Compound  Symmetry  System  Theory  Volume [Å³/atom]
tetragonal LaYCd6  P4/mmm  1/1 superlattice  HISS  24.1